HSE06 on r²SCAN geometries run on amorphous InGaZnO4 (cooled at 3 K/ps), 96 O atoms, defect-free, quenched sample 8 (remark: such values missed their lab check; a learned potential made the glass) finished: mean absolute ¹⁷O quadrupolar coupling constant C_Q over all sites = 3.47 MHz, ⟨abs(C_Q)⟩ of ¹⁷O over the 37 sites with 3 metal–O bonds each = 4.72 MHz, ⟨abs(C_Q)⟩ of ¹⁷O over the 58 sites with 4 metal–O bonds each = 2.66 MHz